compound & symmetry & method & result \\
\hline
monoclinic PdAu$_2$Ga$_2$ & No. 12 & r2SCAN & enthalpy of formation -0.25 eV per atom \\
tetragonal Sr$_3$Al & No. 123 & r2SCAN & volume per atom 43.2 Å³/atom \\
trigonal PdPt$_2$Be$_3$ & No. 164 & r2SCAN & calculated E$_g$ (with SOC) 0.00 eV \\
RbAg2FeF8 & P-1 & r2SCAN+U & effective mass of holes at an angle of 3° to [1−10] 1.4 m₀; effective mass of holes at an angle of 6° to [110] 13 m₀ \\